Computed values

| compound | space group | system | theory | remark | result |
|---|---|---|---|---|---|
| rhombohedral lithium tantalate | R3c | structure type LiNbO3, shear plane (01-12), shear direction [01-1-1], other σij = 0 | r2SCAN | this method missed its lab check | ideal shear strength (first peak of the true stress) 10.9 GPa; ratio of the ideal strength to the shear modulus 0.125 |
| a-InGaO (In:Ga = 1:1) | - | O atom (bonded to 2 In and 2 Ga at 1.86 to 2.37 Å), quenched structure 4, no defects | r2SCAN with semicore states | such values missed their lab check; a learned potential made the glass | quadrupole coupling C_Q of ¹⁷O 3.08 MHz |
| gas-phase dissociation C2F6⁻ (much stretched) → C2F5 + F⁻ | - | parent molecule: hexafluoroethane | ωB97M-V//ωB97X-D3(BJ) | not checked against measurements; the ion is at best metastable | dissociation energy at 0 K 1.09 eV |
| amorphous In-Ga-Zn oxide (In:Ga:Zn = 3:2:1) | - | Ga atom (bonded to 5 O at 1.86 to 2.24 Å), defect-free, quenched sample 2 | r2SCAN with semicore states | such values missed their lab check; a learned potential made the glass | quadrupole coupling C_Q of ⁷¹Ga 11.6 MHz |
| bare (110)-oriented molybdenum surface | - | Si atom (in SiH; bonded to H, and to 4 Mo of the surface) of reacted SiH4 (split into SiH (on Mo) and 3 × H (on Mo)), adsorption density 0.89 nm⁻² | r2SCAN+rVV10 | other products may be lower | bond length Si-H 1.49 Å; shortest bond length Si-Mo (to the surface) 2.41 Å; longest bond length Si-Mo (to the surface) 2.96 Å; height above the adsorbate-free surface's top heavy atom 1.8 Å |
| amorphous In-Ga-Zn oxide (In:Ga:Zn = 2:2:1) | - | O atom (bonded to 1 In and 2 Ga at 1.85 to 2.21 Å), defect-free, quenched sample 2 | r2SCAN | such values missed their lab check; a learned potential made the glass | quadrupole coupling C_Q of ¹⁷O 5.15 MHz; field-gradient asymmetry η 0.22 |
| beta-silicon nitride | P63/m | oxygen-silicon pair (O_N–Si_N), charge -2, C1 symmetry, local vibrational mode: the only one, in a phonon gap | RPBE at r2SCAN's lattice | its lab check passed, but had no case like this; may lie within the host's longitudinal optical band | harmonic wavenumber 733 cm-1 |
| bare α-Fe2O3(01-12) | - | reaction Fe* + Al(CH3)3(g) → [1 Al in Fe's place]* + Fe(CH3)3(g) at a top Fe atom (originally bonded to 5 O), 1.35 nm² cell | rev-vdW-DF2//r2SCAN+rVV10 | not checked against measurements | reaction energy of the conversion -0.12 eV |